cubic HfN (hafnium nitride) (Fm3̄m), titanium atoms randomly occupying hafnium lattice sites, 2.9 defects per 100 lattice sites, i.e. 6% of the Hf sublattice, static lattice, directionally averaged / r2SCAN + Kubo-Greenwood on PBEsol geometries (remark: not checked against measurements; the extrapolation to zero broadening is over 20% unsure) / residual electrical resistivity: 3.1 micro-ohm cm / concentration-normalised residual resistivity of the defects: 1.1 μΩ cm per % of sites